r²SCAN gives NbPd7 (I4/mmm) a K0 of 194 GPa.
r2SCAN+rVV10 predicts that AgTaS2 (P6_3mc) has a K0 of 112 GPa.
r²SCAN predicts that CaEuTbNbO6 (P-1) has a K0 of 152 GPa.
r²SCAN gives Sr4ZrO6 (R-3c) a K0 of 95 GPa.